Simulation summary

HSE06@PBE run on InGaO₃ (R3c), (112̄0) biaxial strain, ε = -1.5% finished: calculated direct gap Eg,dir = 3.119 eV [experiment: unstrained InGaO3 (β-Ga2O3 type, C2/m): band gap 3.3 eV (approximate)]